First-principles data

| Crystal | Space group | Functional | Heat of formation [eV per atom] |
|---|---|---|---|
| orthorhombic RbCsGeBrI₅ | Imm2 | PBEsol | -1.03 |